Compound	Symmetry	Case	Method	Remark	Result	observed
R-Nb2O5	C2/m	(100) face, 12.9 Å film	DFT-PBE	-	electron affinity (EA) 4.25 eV	Nb2O5 (phase not stated): electron affinity 4.25 eV
GaAlNAs	P3m1	Mg-on-Ga substitution (Mg_Ga) (3-fold site), 25% Mg	DFT (LDA)	doubtful	mean density of states in a window of roughly ±0.4 eV centred on EF 0.167 states/eV per atom	-
In6P5As	Cm	(010) face, 18.8 Å film	DFT-PBE	-	VBM depth below vacuum 5.19 eV	-
MoSSe	Cm	free-standing 2D crystal, 2 layers	r²SCAN+rVV10	-	electron affinity (EA) 4.29 eV	-
Fe3NiB2	Fmm2	-	MACE-MPA-0 (machine-learned potential)	-	bulk modulus B 224 GPa	-
trigonal Te	P3121	neutral Te vacancy, 27-atom cell, from the pure elements	MACE-MPA-0+D3(BJ) (machine-learned potential)	doubtful: it relaxed to a cell whose proportions differ from the given one's by over 8%	E_f 0.50 eV	Te (P3121): vacancy formation energy 0.8 eV (single crystal, approximate, from quenched-in acceptor concentration attributed to vacancies, quenching)
MoSeTe	P63mc	neutral Mo vacancy (V_Mo), 24-atom cell	rev-vdW-DF2	doubtful	total spin magnetic moment of the cell 0.445 Bohr magnetons; largest local magnetic moment (spin contribution) 0.083 Bohr magnetons	-
TiTaAgAl3	Amm2	neutral Ta vacancy, 36-atom cell, from the pure elements	SevenNet-l3i5 (machine-learned potential)	-	E_f 0.33 eV	-
MnNiP	P-62m	C-on-P substitution (C_P) (next to 3 Mn and 6 Ni), 1 in 9	DFT (LDA)	-	mean density of states in a window of roughly ±0.4 eV centred on EF 0.778 states/eV per atom; electron spin polarization in an energy window around EF -31.84 %; total spin magnetic moment of the cell 18.73 Bohr magnetons; largest local magnetic moment (spin contribution) 2.303 Bohr magnetons	-
Ti2V2CN	C2/m	(100) surface, 10.2 Å film	DFT-r2SCAN	-	magnetization M 0.12 μB per atom	-
GaAlO3	R3c	(11-20) surface, 4.9 Å film	DFT-PBE	-	electron affinity (EA) 4.83 eV	-
KSn2AsBr2	P-6m2	-	PET-OMAD-S (machine-learned potential)	-	polycrystalline shear modulus in the Voigt-Reuss-Hill approximation 10.68 GPa; E_VRH 28.73 GPa; elastic stiffness constant C11 36.62 GPa; elastic stiffness constant C12 24.18 GPa; elastic stiffness constant C13 25.35 GPa; elastic stiffness constant C33 63.00 GPa	-
HfCoNiSi2	I-4m2	-	DFT-PBEsol	-	unit-cell parameter a 3.688 Å; c-axis length 9.631 Å	-
marcasite FeTe2	Pnnm	(001) face, 5.8 Å film	DFT-PBEsol	doubtful	nearest-neighbor distance averaged over all atoms 2.372 Å; distance between the top and bottom atomic planes of the slab 3.808 Å; shortest nearest-neighbor distance 2.328 Å	-
hcp Cu	P63/mmc	neutral Cu vacancy, 36-atom cell	DFT-PBEsol	-	mean density of states in a window of roughly ±0.4 eV centred on EF 0.302 states/eV per atom	-
Si3GeC2O4	C2	-	MACE-MPA-0+D3(BJ) (machine-learned potential)	doubtful: it relaxed to a cell whose proportions differ from the given one's by over 8%	volume 12.2 A^3/atom	-